Calculated properties

## CaPb₄Se₃S₂ in Cm
DFT (r2SCAN) results
remark: doubtful
hole mass (harmonic mean over directions): 0.335 m_e

## MgZnSi₂P₄ in I4̄
N12 results
hole mass (harmonic mean over directions): 0.346 m_e

## LiFeZr2O6 in R3
DFT (r2SCAN) results
remark: doubtful
hole mass (harmonic mean over directions): 2.823 m_e

## SrLiSF in P4/nmm
DFT (r2SCAN) results
remark: doubtful
hole mass (harmonic mean over directions): 1.009 m_e

## SnZn3Se2Te2 in Amm2
DFT (PBEsol) results
hole mass (harmonic mean over directions): 0.407 m_e
shear modulus (Hill average): 20.04 GPa
Young's modulus (Hill average): 52.56 GPa
Poisson's ratio (Hill average): 0.311
longitudinal speed of sound in a polycrystal: 3.592 km/s

## LiCuInAlSe4 in I-4
rSCAN results
hole mass (harmonic mean over directions): 0.697 m_e

## MgB₂SeS₃ in Cm
DFT (r2SCAN) results
hole mass (harmonic mean over directions): 0.591 m_e
highest zone-centre vibration of the computed cell: 775.8 cm⁻¹
energy of mixing from MgB2S4 and MgB2Se4 in the I4/m structure: 3.378 meV/atom

## LaHS2 in P21/m
DFT (r2SCAN) results
remark: doubtful
hole mass (harmonic mean over directions): 0.765 m_e

## KNaTl₂I₄ in P2/m
DFT (r2SCAN) results
hole mass (harmonic mean over directions): 0.805 m_e

## SrCaS₂ in R3̄m
AM05 results
hole mass (harmonic mean over directions): 0.491 m_e
shear modulus (Hill average): 36.90 GPa
Young's modulus (Hill average): 90.48 GPa
elastic constant C11: 100.8 GPa
elastic constant C12: 28.28 GPa

## Zn₃Hg₃SeTe₅ in Pmm2
r2SCAN+D4 results
hole mass (harmonic mean over directions): 0.102 m_e

## Cs₂RbAuC₄N₄ in Cc
DFT (r2SCAN) results
remark: doubtful
hole mass (harmonic mean over directions): 7.494 m_e